Formula  Symmetry  System  Method  Remark  a_iso(¹⁷O) [MHz]  Axial component of the ¹⁷O hyperfine tensor, (A∥ − A_iso)/2 [MHz]
InGaZnO4  P2/m  N on O's site, Ga and Zn ordered in rows, charge +1, spin 1, on the O site with 2 Ga and 2 Zn at a mean 1.99 Å, about Cs symmetry, nucleus: O with 1 Zn at 1.97 Å and 3 In at 2.17 to 2.18 Å, 2.84 Å from the atom with the most spin, mean of 2 alike  r2SCAN on HSE06 geometries  this charge is never the stable one; in a test radical the isotropic part was over 25% off the all-electron value  -11.3  -7.48